Calculated properties

When interstitial Pd in Zn2SnO4 (space group P4122) is calculated with r2SCAN (remark: this charge state isn't settled), the Bader charge on Pd for defect charge state q = +2 is 0.95 e.